Computed values

an O vacancy near the interface of amorphous ZrO2 on amorphous SiO2, 1.4 Å into the amorphous SiO2 from interface 2, at a site bonded to 2 Si + 1 Zr / DFT-HSE06 (remark: one site in one model; this method missed its lab check; includes rebonding) / configuration coordinate displacement ΔQ for the +2/0 transition: 20.0 amu^½ Å
the gas-phase ion-pair formation e⁻ + AsH(OiPr)2 → As(OiPr)2⁺ + H⁻ + e⁻ / r2SCAN-D4//ωB97X-D3(BJ) (remark: not checked against measurements) / 0 K thermochemical threshold energy: 8.68 eV
bare W(110) substrate, ordered monolayer of the carboxylic acid C12H22O2 (R-COOH → RCOO* + ½ H2, R = undec-10-enyl), packing density 3.54 molecules/nm², 1 per supercell / r2SCAN+rVV10 on rev-vdW-DF2 geometries (remark: not checked against measurements; a carboxylate has bent over, and binds through its carbon too) / reaction energy per molecule relative to the uncoated surface and gas-phase molecules (negative = favorable): -3.26 eV
clean AlN(10-10), reaction GeH4(g) → GeH3* + H* (dissociative adsorption; GeH3 goes to the Al atom and H to the N atom) at two top atoms that face each other across a trough (bare Al and bare N), 1.23 nm² cell / r2SCAN+rVV10 / TS distance between the Ge and Al atoms that become bonded: 3.16 Å / TS distance between the H and N atoms that become bonded: 1.62 Å / R(Ge-H) in the transition-state geometry, bond broken: 1.71 Å / ν_i(TS), lower bound: 766 1/cm
H-covered InP(001), 2×2 reconstructed, neutral O atom on P's site, one H adsorbed on each dimer, 1.39 nm² slab cell / r2SCAN+rVV10 / mean O–host bond length d_avg at a site in the third atomic layer: 2.25 Å / d̄_O-host, fifth atomic layer: 2.29 Å / mean length of the O atom's bonds to the host (in the seventh atomic layer): 2.28 Å / mean bond length of O to its host neighbors in the ninth layer: 2.29 Å
near-interfacial H_i defect in the SiO2-on-4H-SiC(11-20) structure, 4.3 Å into the amorphous SiO2 from interface 1, bonded to 1 O at charge +1, bonded to 1 Si at charge -1, Fermi level at the VBM of 4H-SiC, against H2 molecules / DFT-r2SCAN (remark: one site in one model; not converged with the cell's size; not checked against measurements) / E_form(q = +1): -0.32 eV
5-atom Mg cluster on clean beta-phase Mo2N(001), most stable configuration found, no reaction with the surface / r2SCAN+rVV10 (remark: this method missed its lab check; a larger cell may hold a lower, longer shape; the slab's magnetism may be an artefact) / E_b/n relative to isolated adatoms (positive = attractive): 0.38 eV / detachment energy of one atom to an isolated adatom: 0.35 eV / energy per atom relative to the bulk metal: -0.43 eV / per-atom atomisation energy of the adsorbed cluster into gas-phase atoms, leaving the clean slab: 2.24 eV / E_frag (3 + 2 atoms, fragments adsorbed): 0.78 eV
CoSi (cobalt monosilicide) (P213), random distribution of silicon vacancies, 12% of Si sites or 6.2 defects per 100 total sites, initial magnetic moments parallel / DFT-PBEsol (remark: not fully relaxed) / typical spacing from one silicon atom to the closest other silicon atom: 2.66 Å / typical separation of Si from its nearest Co neighbour: 2.25 Å / typical spacing from one cobalt atom to the closest other cobalt atom: 2.64 Å
gaseous AlMe2(acac), name: (acetylacetonato)dimethylaluminium / binary-encounter-Bethe (BEB) theory on G0W0 levels//ωB97X-D3(BJ) (remark: not checked against measurements) / E(σ_max) for electron-impact ionization: 74 eV
Al2SbAs (P-4m2), potassium substitutional on aluminum (K_Al), chemically ordered alloy / r2SCAN+rVV10 / QTAIM charge of the K atom with the defect in the +1 charge state: 0.75 e / QTAIM charge of the K atom with the defect in the 0 charge state: 0.72 e / QTAIM charge of the K atom with the defect in the -1 charge state: 0.72 e / QTAIM charge of the K atom with the defect in the -2 charge state: 0.71 e
amorphous indium gallium oxide with an atomic In:Ga ratio of 3:1, O atom (bonded to 2 In and 1 Ga; 3.39 Å from the defect) at interstitial H (charge -1; as a hydroxyl; nearest metals In at 2.6 Å, In at 2.6 Å, In at 3.0 Å, In at 3.0 Å and Ga at 3.2 Å) / DFT-r2SCAN (remark: not checked against measurements; a learned potential made the glass; it may ionize in a larger cell; metals trap two of the electrons, and in HSE06 such forms are almost never as stable as charge +1; includes a lasting rearrangement of the glass; without the cell's charged background, about 0.2 eV higher per unit of positive charge; with the core hole its sign may differ) / initial-state O 1s core-level binding energy shift relative to the O average in the defect-free film: 0.20 eV / defect-induced initial-state shift in the O 1s binding energy of the same atom: -0.20 eV
amorphous In-Ga oxide (In:Ga = 1:2), O atom (bonded to 2 In and 2 Ga; 3.91 Å from the defect) at interstitial H (charge -1; as a hydroxyl; nearest metals Ga at 2.4 Å, Ga at 2.5 Å, Ga at 2.7 Å, Ga at 2.8 Å and In at 3.2 Å) / LAK on r2SCAN geometries (remark: such values missed their lab check; a learned potential made the glass; it may ionize in a larger cell; metals trap two of the electrons, and in HSE06 such forms are almost never as stable as charge +1) / ¹⁷O quadrupole coupling C_Q (eQV_zz/h): 2.44 MHz
tungsten interstitial in amorphous Si3N4, q = +1, mean over supercells / DD-PBE0 on r2SCAN geometries (remark: not checked against measurements; a learned potential made the glass; charge or spin leaves the guest in some cells; an electronic state is unsure; a saddle is unconfirmed; the guest binds to a flaw of the glass in some cells; the glass settles at the lowest site, which raises the barrier) / migration barrier over 10 Å from the lowest-energy site: 5.01 eV
one Zr atom on free-standing monolayer 1T-ZrS2 with two S vacancies, one in each face and as close as they can be, at the transition state for passing through / r2SCAN+rVV10 / out-of-plane distance from the centre plane of the sheet: 0.81 Å / net Bader charge of Zr: 1.21 e / nearest-neighbor Zr–S distance: 2.52 Å / shortest Zr-Zr separation: 2.92 Å / sheet distortion energy (E_dist): 1.76 eV
polar orthorhombic (Pca21) ZrO2 with Sc on 6.25% of the cation sites and W on 3.12% of the cation sites, stress-free, one quasi-random Zr29Sc2WO64 cell, single domain, axis 1 the long one and 3 along the polarization as counted from fluorite / DFT (LDA) (remark: not checked against measurements) / elastic tensor component C11: 387 GPa / elastic tensor component C22: 386 GPa / elastic tensor component C33: 368 GPa / elastic tensor component C23: 130 GPa / elastic tensor component C13: 122 GPa / elastic tensor component C12: 158 GPa
(-111)-oriented HfF4 surface, reaction Hf(Me2amd)* + 3 F* → Hf vacancy + HfF3(Me2amd)(g) (Me2amd = N,N'-dimethylacetamidinate) at a top Hf atom (originally bonded to 6 F), in-plane supercell area: 1.78 nm2 / ωB97M-V//r2SCAN+rVV10 (remark: not checked against measurements) / desorption energy of the volatile etch product: 3.73 eV
Co interstitial in hydrogenated amorphous silicon carbonitride (a-SiCN:H, 21 at.% H), q = +1, midgap Fermi level, mean over the most stable site in each supercell / DFT-r2SCAN (remark: not checked against measurements; the glass is a bond-switching model; the guest binds to a flaw of the glass in some cells; the glass settled further in some cells) / insertion energy relative to bulk Co: 0.89 eV / solution energy with a gas-phase Co atom as reference: -3.74 eV
V_O defect in the vicinity of the interface between Al2O3 and the In-terminated (001) surface of InAs, 0.2 Å into the InAs from interface 2, the lower cation-terminated (001) face of InAs against Al2O3, at a site bonded to 1 Al + 2 In, Fermi level at the VBM of InAs, against O2 molecules / DFT-r2SCAN (remark: one site in one model; not checked against measurements) / E_form(q = 0): 3.18 eV
amorphous indium gallium zinc oxide with an atomic ratio of In:Ga:Zn = 1:4:1, O atom (bonded to 1 In and 2 Ga; 3.44 Å from the defect) at interstitial H (charge -1; as a hydroxyl; nearest metals Ga at 2.4 Å, In at 2.7 Å, Ga at 3.0 Å, Ga at 3.3 Å and Ga at 3.4 Å) / HSE06 on r2SCAN geometries (remark: such values missed their lab check; a learned potential made the glass; metals trap two of the electrons, and in HSE06 such forms are almost never as stable as charge +1; includes a lasting rearrangement of the glass) / ¹⁷O quadrupole coupling C_Q (eQV_zz/h): 6.86 MHz
reaction Mo(PF3)6* → Mo(PF3)5* + PF3* on Si-terminated tetragonal MoSi2(112) precovered with 1.8 PF3 per nm², periodic surface cell of 1.65 square nanometres / harmonic transition-state theory on RPBE//rev-vdW-DF2 (remark: counts from the reactant's rearranged layer; may be too fast, as any rise to the separated fragments isn't counted) / log10 γ (reaction probability per gas-phase collision with the surface, no blocking by the layer, 300 °C): -22.8
clean β-Si3N4(10-10) surface, Cl atom (bonded to B, and to Si of the surface; one of 2 alike) of intact adsorbed BCl3, at a coverage of 0.76/nm² / HSE06 ΔSCF on r2SCAN+rVV10 geometries (remark: not checked against measurements; at best metastable, as a reacted form is lower; a bond of the surface opens) / Cl 2p3/2 core-level shift (CLS) from the line of Cl bound to B in gas-phase BCl3: 0.19 eV
H-terminated Ge(110) (one H per top Ge) with 8.8 O per nm² adsorbed, reaction O(g) → O(surface), in-plane supercell area: 1.36 nm2 / RPBE//r2SCAN+rVV10 (remark: r2SCAN+rVV10 missed its lab check on metals) / integral reaction energy at this coverage, averaged from zero coverage: -5.29 eV
amorphous gallium zinc oxide with an atomic Ga:Zn ratio of 1:2, O atom (bonded to 2 Ga and 1 Zn; to 2 Ga and 2 Zn without the defect; 1.80 Å from the defect) at an O vacancy holding two H (charge +2; as one H on metal and a hydroxyl; the missing O was bonded to 4 Zn; nearest metals Zn at 1.8 Å, Zn at 1.9 Å, Zn at 2.1 Å, Zn at 2.4 Å and Zn at 3.4 Å) / HSE06 on r2SCAN geometries (remark: such values missed their lab check; a learned potential made the glass) / ¹⁷O quadrupole coupling C_Q (eQV_zz/h): -4.73 MHz
vapor-phase ligand metathesis of ScBr3 with SiH2Cl2 giving ScHBr2 and SiHBrCl2 / ωB97X-D3(BJ) / length of the newly formed Sc–H bond in the first product: 1.78 Å / Mayer bond order of the new Sc-H bond in the first product: 0.97 / q_Sc (Hirshfeld, product 1): 0.65 e / Si-Br bond length in the second product (bond formed by the reaction): 2.19 Å / MBO(Si–Br) for the new bond in the second product: 1.21 / q(Si) (Hirshfeld, second product): 0.33 e
SiGe (F-43m) with O on 1.56% of the Si sites (3.7×10²⁰ cm⁻³), ordered alloy, periodic array of neutral dopants, at the undoped r2SCAN lattice, site symmetry 3m / DFT-r2SCAN (remark: not checked against measurements; another form is close in energy, and other methods may prefer it) / dopant lattice expansion coefficient β = (Δa/a)/N: -4.46 Å^3 / calculated ΔE_g from dopant-induced strain only: -0.008 eV
clean GaP(110), etch step *Ga + *PH2 + HBr(g) → *Ga-Br + PH3(g) (HBr turning PH2 into PH3; once the site has reacted with 2 HBr), in-plane supercell area: 1.25 nm2 / RPBE//r2SCAN+rVV10 (remark: not checked against measurements; a better way to the gas may need less; a higher saddle may lie on the way; the saddle covers only a later part of the step) / E_a,overall (largest rise from any state to a later one, incl. desorption): 0.81 eV
aminated m-HfO2(001) surface with bridging NH2 and bridging OH coverages of 3.8 and 3.8 nm⁻², respectively, C atom (bonded to H and 2 C) of intact adsorbed hexafluoroacetylacetone (enol), at a coverage of 0.95/nm² / r2SCAN+rVV10 (remark: the surface is metastable, as it has a lower form; at best metastable, as a reacted form is lower; a bond of the surface opens) / C-H bond distance: 1.08 Å / shortest C–C bond: 1.34 Å / upper end of the C–C bond-length range: 1.51 Å / height above the topmost non-hydrogen atom of the adsorbate-free surface: 2.5 Å
Ru(0001) with 0.25 ML of O in hcp hollows, (2×2), band of the rock of CH3 bonded to Pt (6 modes per cell) at the reacting site after the step Pt(MeCp)Me3 → C9H15Pt* + H* (Pt(MeCp)Me3 dissociates at a C-H bond of the ring's methyl), slab model with a cell area of 1.0 nm² / DFT-PBEsol (remark: not checked against measurements; the product may have lower forms) / IR intensity per cell with the field normal to the surface: 11 km/mol
Ni2Si (dinickel silicide) (Pnma), tantalum substitutional on silicon (Ta_Si), chemical-potential range limited by precipitation of the pure elements or by vacancies forming spontaneously, without other compounds as competing phases / DFT-r2SCAN (remark: not checked against measurements) / Ta impurity formation energy in the Ni-rich limit, referenced to bulk Ta: 0.08 eV / Ta impurity formation energy in the Si-rich limit, referenced to bulk Ta: 1.66 eV
amorphous In-Ga-Zn oxide (In:Ga:Zn = 4:2:3), O atom (bonded to 2 In and 2 Zn; 3.91 Å from the defect) at an O vacancy with one H 2.2 Å away (charge -1; as H on metal; the missing O was bonded to 2 In and 2 Ga; the metals nearest to the vacant site are In at 1.5 Å, Zn at 1.7 Å, In at 2.3 Å, Ga at 2.8 Å and Ga at 3.7 Å) / HSE06 on r2SCAN geometries (remark: such values missed their lab check; a learned potential made the glass; metals trap two of the electrons, and in HSE06 such forms are almost never as stable as charge +1) / ¹⁷O quadrupole coupling C_Q (eQV_zz/h): 2.74 MHz
Ga on Si's site near the interface of amorphous SiO2 on amorphous InGaZnO4, 0.3 Å into the amorphous SiO2 from interface 2, at a site bonded to 4 O / TASK (remark: one site in one model; involves a charge at which the stack's own anions bond to each other; the same calculation in HSE06 missed its lab check) / effective correlation energy U for defect charge q = 0: 0.77 eV
reaction 5 Mo((CH3)3CN)2(N(CH3)2)2(g) + 3/2 Si2Cl6(g) → Mo5Si3(s) + 10 CH3C(CH2)CH3(g) + 10 CH3NCH2(g) + 11/2 H2(g) + 5 N2(g) + 9 HCl(g) / r2SCAN+rVV10//rev-vdW-DF2 (remark: this method missed its lab check, putting depositions too far uphill) / reaction energy without zero-point or thermal corrections: 25.41 eV / reaction free energy at 200 °C with each gas at 1 bar: -1.75 eV / reaction free energy at 300 °C with each gas at 1 bar: -6.61 eV / reaction free energy at 400 °C with each gas at 1 bar: -11.48 eV